compound  symmetry  case  functional  remark  result
rhombohedral intermetallic TiCo2Al2  R3m  -3% uniaxial strain along [0001]  PET-OMat-S (machine-learned potential)  -  strain energy 6.935 meV atom⁻¹; σ (uniaxial, tension positive) -5.511 GPa
triclinic C8H6N2O2Se4  P-1  on the lattice of C8H6N2O2S4  EV93  doubtful  conduction-band effective mass 0.55 mₑ
rhombohedral ScZn3AlO6 (scandium zinc aluminum oxide)  R3m  at 3 GPa  PET-OMat-S (machine-learned potential)  -  mean atomic volume 11.4 Å3/atom
orthorhombic intermetallic CaCd  Pnma  -  HSE  -  formation enthalpy -0.30 eV per atom
monoclinic MoNbAs3 (molybdenum niobium arsenide)  C2/m  -2.4% biaxial strain in the (100) plane, other dimensions held  GGA-PBEsol  -  DOS within ~0.2 eV of E_F 0.469 states/eV per atom; strain energy 19.94 meV atom⁻¹; mean in-plane normal stress in the tension-positive convention -7.900 GPa
cubic Nb  Im-3m  -1% uniaxial strain along [001]  r²SCAN  -  DOS within ~0.2 eV of E_F 1.475 states/eV per atom; ⟨v_F⟩ 5.755 10⁵ m/s; strain energy 0.568 meV atom⁻¹; σ (uniaxial, tension positive) -1.418 GPa
tetragonal intermetallic Cu3ZnAl2  P4/mmm  -  LDA  -  calculated bandgap 0.00 eV
monoclinic Pb2Ge3C  Cm  at 2 GPa  r²SCAN  -  DOS within ~0.2 eV of E_F 0.112 states/eV per atom
trigonal Al2InN2Sb  P3m1  -  PET-OMAD-S (machine-learned potential)  -  mean atomic volume 16.9 Å3/atom
trigonal ZnCdSr2O2Te2  P3m1  -  MACE-MPA-0 (machine-learned potential)  -  arithmetic mean of the Voigt and Reuss shear moduli 18.43 GPa; polycrystalline Young's modulus (Hill) 47.52 GPa; stiffness matrix element C11 72.26 GPa; stiffness matrix element C12 28.57 GPa; stiffness matrix element C13 22.90 GPa; stiffness matrix element C33 51.53 GPa
monoclinic TiTa2NbS8 (titanium tantalum niobium sulfide)  P2/m  +3.6% shear strain between [100] and [001]  HISS  -  DOS within ~0.4 eV of E_F 0.362 states/eV per atom
cubic BaCrF6 (barium chromium fluoride)  Fm-3m  spins parallel  LDA  -  magnetic moment per atom 0.25 μB per atom
orthorhombic Ce2N2Cl5  Cmmm  -  GAM  doubtful: it includes the strain energy of another functional's geometry  formation enthalpy -0.73 eV per atom
trigonal intermetallic Co3Pt2  P-3m1  +1.5% biaxial strain in the (0001) plane  PBEsol+SOC  -  DOS within ~0.2 eV of E_F 1.034 states/eV per atom; highest spin magnetic moment among all atomic sites 1.824 μB; maximum absolute site-resolved orbital moment m_orb 0.104 μB
tetragonal intermetallic Pd9Ni2Au  P4/mmm  at 6 GPa  mBEEF  -  magnetic moment per atom 0.38 μB per atom
monoclinic HfNbO4 (hafnium niobium oxide)  Pc  -  GGA-PBEsol  -  mean bond length between the Nb site and its 7 nearest neighbours 2.099 angstrom
tetragonal Ag2MnCl4 (silver manganese chloride)  I-4  -  SCAN  doubtful: it includes the strain energy of another functional's geometry  formation enthalpy -0.95 eV per atom
CrH3  Pm-3m  -  r²SCAN  -  compression modulus 142 GPa
monoclinic Pb2SnBeTe4 (lead tin beryllium telluride)  C2/m  -  GGA-PBEsol  -  ρ 7.591 g/cm^3; mean nearest-neighbour distance 2.889 angstrom; cell parameter a 14.61 angstrom; b lattice parameter 4.276 angstrom; c lattice constant 7.505 angstrom; conventional unit-cell parameter β 100.9 degrees
hexagonal AlAuPtY3Mg3  P-6  -  LDA  doubtful  DOS within ~0.2 eV of E_F 0.826 states/eV per atom
orthorhombic Sr4Ti4O11 (strontium titanium oxide)  Amm2  -  r²SCAN  -  formation enthalpy -3.36 eV per atom
monoclinic LuInCl6 (lutetium indium chloride)  C2/c  -  r2SCAN+D3(BJ)  doubtful: it includes the strain energy of another functional's geometry  formation enthalpy -2.01 eV per atom
tetragonal intermetallic V2CrIr9  P4/mmm  -  GGA-PBEsol  -  formation enthalpy -0.39 eV per atom
cubic intermetallic Mg2NiCd  Fm-3m  -  GGA-PBEsol  -  mean atomic volume 16.7 Å3/atom